First-principles data

amorphous HfO2 between TiN(001) electrodes with 5.2 more O per nm², Hf atom (bonded to 7 O at 2.04 to 2.35 Å; 2.8 Å from the defect's centre; 3.5 Å into the amorphous HfO2 from the electrode's outer plane) at H on O's site (2.6 Å into the amorphous HfO2 from the electrode's outer plane) in a stack
functional: r2SCAN ΔSCF
remark: atoms' shifts narrowly missed their lab check; one small model of the interface; the stack has a lower, rebuilt form; atoms move off their sites; a final state screened by an electron from the metal, up to 1 eV under the poorly screened one; the oxide's binding energies are probably too high
difference of the Hf 4f binding energy from that of gaseous HfF4 (the solid's counted from the Fermi level, and the gas's from the vacuum level): -8.28 eV

monoclinic HfO2(010) between Pt(111) electrodes, Hf atom (bonded to 7 O at 2.00 to 2.27 Å; 5.2 Å into the monoclinic HfO2(010) from the electrode's outer plane) in a stack
functional: PBEsol ΔSCF on r2SCAN geometries
remark: atoms' shifts narrowly missed their lab check; one small model of the interface; the oxide's binding energies are probably too high
difference of the Hf 4f binding energy from that of gaseous HfF4 (the solid's counted from the Fermi level, and the gas's from the vacuum level): -8.88 eV